Simulation summary

Fe6Ni5Pt (Cmmm) / r²SCAN + spin-orbit coupling / magnetocrystalline anisotropy coefficient 1.31 MJ/m³ / magnetic anisotropy energy (MAE) 0.10 meV per magnetic atom / anisotropy field 1.9 T / magnetic hardness parameter κ 0.73 / BH_max limit 613 kJ/m³
AgCu2NbSe4 (P-42m, No. 111), gadolinium-on-silver substitution (GdAg), in the growth that favours it most / r²SCAN+rVV10 with HSE06 band edges / E_f(q = +2, E_F = E_VBM) 1.62 eV
HfTaMn (Imma, No. 74) / r2SCAN / mean spins by Hirshfeld partitioning (Mn) 1.94 μB
Y2Co7 (R-3m, No. 166) / r2SCAN / DOS at the Fermi level 0.73 per eV per atom
Rb3V5O14 (P31m, No. 157), at 300 K / r2SCAN / lattice thermal conductivity κ_l in the c direction 0.53 W/m-K
Ba2RhHfO6 (Fm-3m, No. 225) / r2SCAN / spin wave stiffness D 646 meV Å² / exchange constant A 1.9 pJ/m
Ta4CrMn (P4/mmm) / r2SCAN / elastic anisotropy index Aᵁ 0.34
Ni5Rh5Pt2 (C2/m, No. 12) / r2SCAN / V_zz(Pt) 1.29 ×10²¹ V/m² / Pt quadrupolar asymmetry parameter η_Q 0.78
Fe (R-3m) / r²SCAN + spin-orbit coupling / magnetocrystalline anisotropy coefficient -1.14 MJ/m³ / magnetic anisotropy energy (MAE) -0.086 meV per magnetic atom [experiment: Fe (bcc, Im-3m): magnetic anisotropy constant 0.048 MJ/m³ (300 K)]
SmCuS2 (P21/c, No. 14) / GW (G0W0@r²SCAN) (remark: 4f levels left out) / calculated band gap 2.20 eV
Sc4IrCl4 (C2/c), 193Ir Mössbauer spectrum / r2SCAN / quadrupole splitting ΔE_Q of Ir 3.58 mm/s / V_zz(Ir) 23.2 ×10²¹ V/m² / Ir quadrupolar asymmetry parameter η_Q 0.03
CdThMo3O12 (P63/m, No. 176), at 300 K / r2SCAN / phonon thermal conductivity along the a axis 1.4 W/m-K / lattice thermal conductivity along the b axis 1.4 W/m-K / lattice thermal conductivity κ_l in the c direction 2.0 W/m-K
Ba2PtH6 (Cmce, No. 64), at 300 K / r2SCAN / heat-capacity-weighted anharmonic phonon linewidth as a percentage of frequency 2.7
ZnSnP2(100) deposited on AlInAs2(001) [zincblende (100)], fit 3 / r²SCAN+rVV10 (remark: not checked against measurements) / VBO (ZnSnP2 relative to AlInAs2) 0.00 eV / CBO (ZnSnP2 relative to AlInAs2) 0.16 eV
Fe2Co3 (I4/mmm, No. 139) / r²SCAN + spin-orbit coupling / magnetic anisotropy energy (MAE) -0.014 meV per magnetic atom
Co3PtAl4 (P4/mmm, No. 123) / r²SCAN + spin-orbit coupling / magnetocrystalline anisotropy coefficient 0.11 MJ/m³ / magnetic anisotropy energy (MAE) 0.021 meV per magnetic atom